Simulation summary

crystal; space group; theory; lowest optical phonon at the zone centre (negative if imaginary) [cm⁻¹]
hcp ruthenium; P63/mmc; GFN1-xTB (tight binding); 157.3